Calculated properties

amorphous Ga2O3, O atom (bonded to 4 Ga; 3.21 Å from the defect) at an O vacancy holding one H (charge +1; as H on metal; the missing O was bonded to 4 Ga; nearest metals Ga at 1.8 Å, Ga at 2.1 Å, Ga at 2.2 Å, Ga at 2.3 Å and Ga at 3.4 Å) / r²SCAN (remark: not checked against measurements; a learned potential made the glass; without the cell's charged background, about 0.2 eV higher per unit of positive charge; with the core hole its sign may differ) / initial-state O 1s core-level binding energy shift relative to the O average in the defect-free film: 0.50 eV / initial-state contribution to the O 1s binding energy shift, referenced to the same atom with no defect present: 0.19 eV
O-decorated MoS₂ single layer, 0.7 O adatoms per nm², reaction O(g) → O(surface), 1.40 nm² cell / rev-vdW-DF2//r2SCAN+rVV10 (remark: not checked against measurements) / cumulative average reaction energy up to this coverage, starting from zero: -3.63 eV
reaction Al(hfac)Cl2* → Al(hfac)Cl* + Cl* on Al-terminated θ-CuAl2(001), hfac: hexafluoroacetylacetonate / r2SCAN+rVV10//rev-vdW-DF2 (remark: the same calculation in rev-vdW-DF2 missed its lab check) / forward barrier Ea,fwd, referenced to the adsorbed reactant: 0.20 eV / transition-state energy referenced to the vapour-phase reactant: -2.51 eV
a single Ru adatom on W(110) with Cu in a quarter of its top layer / transition-state theory on RPBE with r2SCAN+rVV10's prefactor (remark: not checked against measurements; the added element's arrangement is assumed) / site-to-site jump frequency per path along the easiest direction at 25 °C: 6.2e-10 s⁻¹ / site-to-site jump frequency per path along the easiest direction at 100 °C: 1.3e-05 s⁻¹ / site-to-site jump frequency per path along the easiest direction at 250 °C: 1.2 s⁻¹ / site-to-site jump frequency per path along the easiest direction at 400 °C: 660 s⁻¹